Computed values

r2SCAN meta-GGA run on Co71P18Mo6B5 glass (remark: a learned potential made the glass) finished: material density = 8.164 g/cm³, average atomic coordination = 11.8, average bond distance = 2.474 Å, per-atom formation energy = -0.0752 eV per atom
r2SCAN meta-GGA run on amorphous Co60B28Si12 (remark: a learned potential made the glass) finished: material density = 7.485 g/cm³, average atomic coordination = 11.6, average bond distance = 2.342 Å, per-atom formation energy = -0.0921 eV per atom
r²SCAN+rVV10 run on amorphous 22.3Ta2O5-21.6Y2O3-28.8HfO2-27.3SiO2 (mol%) (remark: a learned potential made the glass) finished: material density = 6.410 g/cm³, Young's modulus (Y) = 89.2 GPa, average cation coordination number = 5.77, average bond distance = 2.074 Å, per-atom formation energy = -3.40 eV per atom
r²SCAN+rVV10 run on amorphous 45.6SnO2-37.3ZnO-13.5SiO2-3.6Ga2O3 (mol%) (remark: a learned potential made the glass) finished: material density = 5.611 g/cm³, Young's modulus (Y) = 108 GPa, average cation coordination number = 5.02, average bond distance = 1.986 Å, per-atom formation energy = -1.90 eV per atom
r2SCAN meta-GGA run on Fe65B24Si11 glass (remark: a learned potential made the glass) finished: material density = 6.826 g/cm³, average atomic coordination = 11.8, average bond distance = 2.433 Å, per-atom formation energy = -0.0362 eV per atom
a learned potential run on amorphous Ge39Se52.5S8.5 finished: mass density ρm = 4.170 g/cm³, number density (ρN) = 34.64 atoms/nm³, average coordination number Z = 2.778
r²SCAN+rVV10 run on amorphous 55Al2O3-20.2TiO2-15.5ZrO2-9.3SiO2 (mol%) (remark: a learned potential made the glass) finished: material density = 3.527 g/cm³, Young's modulus (Y) = 146 GPa, average cation coordination number = 4.90, average bond distance = 1.867 Å, per-atom formation energy = -3.26 eV per atom
r2SCAN meta-GGA run on amorphous Mo74Ti17Ni9 (remark: a learned potential made the glass) finished: material density = 8.953 g/cm³, average atomic coordination = 12.8, average bond distance = 2.848 Å, per-atom formation energy = 0.199 eV per atom
r²SCAN+rVV10 run on amorphous 60In2O3-40SiO2 (mol%) (remark: a learned potential made the glass) finished: material density = 5.796 g/cm³, Young's modulus (Y) = 104 GPa, average cation coordination number = 5.28, average bond distance = 2.059 Å, per-atom formation energy = -2.11 eV per atom
r2SCAN meta-GGA run on amorphous Mo60N40 (remark: a learned potential made the glass) finished: material density = 8.606 g/cm³, average atomic coordination = 9.09, average bond distance = 2.551 Å, per-atom formation energy = -0.196 eV per atom
a learned potential run on amorphous As24Ge11.5Sb10Te42S12.5 finished: mass density ρm = 5.029 g/cm³, number density (ρN) = 31.52 atoms/nm³, average coordination number Z = 2.705
r2SCAN meta-GGA run on Fe67Co18B8P7 glass (remark: a learned potential made the glass) finished: material density = 7.507 g/cm³, average atomic coordination = 12.3, average bond distance = 2.523 Å, per-atom formation energy = -0.00151 eV per atom